Calculated properties

Compound, Symmetry, System, Functional, Remark, Result
TiAgSn, F-43m, using the ScAgSn cell parameters, OFR2, -, net magnetization 0.3 Bohr magnetons per atom
Be2Si2PBi3, C2, -, HSE12s, -, computed Eg (direct) 0.854 eV
Eu3Zn2Ga, P4/mmm, -, r²SCAN, -, computed band-gap energy 0.0 eV
ZnLuNO, Pmma, -, r²SCAN+D4, -, formation energy -1.9 eV per atom
V5Al, Cmmm, at a pressure of 10 GPa, PBEsol, -, electronic DOS in a window of about ±0.2 eV centered on the Fermi energy 0.968 states/eV per atom
hexagonal TaB2, -, (10-10)-plane biaxial strain: -1.2%, PET-MAD-S 1.6 (machine-learned potential), without LO-TO splitting, ω_max(Γ) 865 cm⁻¹
Sc2TiGaO, P4/mmm, -, TM, -, volume per atom 16 Å³/atom
In2GaAlSe4, C2, -, PBEsol, -, frequency of the lowest Γ-point optical mode (negative values denote imaginary frequencies) 29.98 cm⁻¹; mean clamped-ion dielectric constant 11.23; static refractive index n(0) averaged over directions 3.351